[transition-state theory on RPBE//r²SCAN+rVV10] Si0.5Ge0.5(100)-(2×1), with one Cl on each dimer atom, etch step (*Ge)(*Si)(*SiCl)GeCl + Cl2(g) → (*Si)(*SiCl)GeCl2 + *GeCl (Cl2 breaking the Ge-Ge back bond), at the Ge that starts bonded to Cl at 2.16, Si at 2.40, Si at 2.47 and Ge at 2.44 Å, whose 2.44 Å bond breaks, 1.22 nm² cell (remark: r2SCAN+rVV10 missed its lab check on barriers; a lower path may exist; one random arrangement of the alloy): log10 of the rate of passage through the TS in s⁻¹ per free site from the gas-phase reactant at 1 Torr and 25 °C = -32.8, log10 of the rate of passage through the TS in s⁻¹ per free site from the gas-phase reactant at 1 Torr and 250 °C = -17.9, log10 of the rate of passage through the TS in s⁻¹ per free site from the gas-phase reactant at 1 Torr and 600 °C = -9.8
[transition-state theory on HSE06-D3(BJ)//r²SCAN+rVV10 with a ωB97M-V cluster correction] α-cristobalite SiO2(101) with 4.9 single silanols per nm², reaction O-WCl4* + SiH4 → O-WHCl3* + SiH3Cl (ligand swap with a co-reactant; following O-H* + WCl5 → O-WCl4* + HCl; the grafted W is bonded to one O and one OH of the surface), 1.63 nm² cell (remark: not checked against measurements): log rate (base 10, s⁻¹ per free site) with the gas at 1 Torr as the initial state, at 100 °C = -4.5, log rate (base 10, s⁻¹ per free site) with the gas at 1 Torr as the initial state, at 200 °C = -2.8, log rate (base 10, s⁻¹ per free site) with the gas at 1 Torr as the initial state, at 300 °C = -1.7, log rate (base 10, s⁻¹ per free site) with the gas at 1 Torr as the initial state, at 400 °C = -0.9, log10 k (s⁻¹) for barrier crossing from the adsorbed state, 100 °C = 0.5, log10 k (s⁻¹) for barrier crossing from the adsorbed state, 200 °C = 3.0
[transition-state theory on rev-vdW-DF2//r²SCAN+rVV10] Si(100)-(2×1), with one H on each dimer atom, etch step (*O)2(*SiH)SiF + HF(g) → (*O)(*SiH)SiF2 + *OH (HF breaking the Si-O back bond; O inserted in two of its back bonds), 1.18 nm² cell (remark: r2SCAN+rVV10 missed its lab check on barriers): log10 of the rate of passage through the TS in s⁻¹ per free site from the gas-phase reactant at 1 Torr and 25 °C = -4.4, log10 of the rate of passage through the TS in s⁻¹ per free site from the gas-phase reactant at 1 Torr and 250 °C = -1.4, log10 of the rate of passage through the TS in s⁻¹ per free site from the gas-phase reactant at 1 Torr and 600 °C = 0.2, log₁₀ of the surface reaction rate constant k (s⁻¹) from the adsorbed state at 25 °C = -0.7, log₁₀ of the surface reaction rate constant k (s⁻¹) from the adsorbed state at 250 °C = 4.6, log₁₀ of the surface reaction rate constant k (s⁻¹) from the adsorbed state at 600 °C = 7.5